O₂ adsorbed on hydroxylated monoclinic HfO₂(1̄11) with 2.3 × 10¹⁴ terminal and 2.3 × 10¹⁴ bridging OH per cm², molecularly adsorbed at 0.76 per nm² by r²SCAN+rVV10 → net Bader charge on the adsorbate -0.01 e, vacuum level shift on adsorption -0.11 eV, magnitude of the adsorbate's Hirshfeld spin moment 1.95 μB
interstitial H in amorphous In-Ga-Zn oxide (In:Ga:Zn = 1:4:1), charge -1, as a hydroxyl whose O is bonded to Ga at 1.91 Å, Ga at 1.95 Å, with the next O 1.98 Å from H by r2SCAN meta-GGA (remark: a learned potential made the glass; this method's wavenumbers just missed their lab check) → harmonic O-H stretch wavenumber 3466 cm-1, O-H bond length 0.980 Å, Bader charge of H 0.63 e